First-principles data

Fe2N3 (P-3m1) by PET-OMat-S (machine-learned potential) -> Hill shear modulus 100.9 GPa, isotropic Young's modulus in the Voigt–Reuss–Hill (VRH) scheme 271.5 GPa, single-crystal elastic constant C11 391.7 GPa, single-crystal elastic constant C12 223.2 GPa, single-crystal elastic constant C13 203.2 GPa, single-crystal elastic constant C33 633.6 GPa
ordered Sn$_{0.5}$Ge$_{0.25}$Si$_{0.25}$ (Pmm2, #25) by DFT-PBE -> calculated band gap 0.00 eV